DFT results

[HSE06] BaAg₂Sb₂ (P4/nmm): theoretical VBM–CBM gap = 0.00 eV
[HISS+SOC] Ag₂TeI₆ (P3̄1m), isolated sheet, 1L: theoretical VBM–CBM gap = 2.25 eV
[HSE06] TiVMoCo (P4mm), (110) face, thickness t = 8.5 Å: theoretical VBM–CBM gap = 0.00 eV
[EV93] HgSbP (P3m1), (112̄0) face, thickness t = 7.7 Å: theoretical VBM–CBM gap = 0.50 eV
[optPBE-vdW] Au₅CuSn₆ (P3̄1m), (112̄0) face, thickness t = 7.4 Å: theoretical VBM–CBM gap = 0.00 eV
[r²SCAN+D4] Li2BrI (I-42d), (110) surface, 8.6 Å film: theoretical VBM–CBM gap = 5.25 eV
[HISS] Ti₄CrAlN₂ (P6̄m2): theoretical VBM–CBM gap = 0.00 eV
[HSE06] SnGe₂Si₃N₈ (Cc): theoretical VBM–CBM gap = 4.33 eV
[evGW0@PBEsol] PbZnSe₂ (P6₃mc), isolated sheet, 1L: theoretical VBM–CBM gap = 1.85 eV
[HSE06+D3(BJ)] Pt5Se9Te (Cm): theoretical VBM–CBM gap = 0.00 eV
[vdW-DF3-opt2] HfZrMo, (100) film, about 8 Å thick: theoretical VBM–CBM gap = 0.00 eV
[MS-B86bl] Sn3Se4 (C2/m), (110) surface, 11.5 Å film (remark: doubtful: the gap is so narrow that the bands may be crossed or inverted): theoretical VBM–CBM gap = 0.03 eV